Computed values

formula	symmetry	method	result
La4RuAg	F-43m	r2SCAN	color coordinate L* 81; a* value 0.00; b* coordinate in CIELAB colour space 4; metric chroma C*ab 4
monoclinic AgZn4Ga	C2/m, No. 12	r2SCAN	C11 60.3 GPa; C12 65.1 GPa; C13 61.3 GPa; C22 154 GPa; C23 75.6 GPa; C33 155 GPa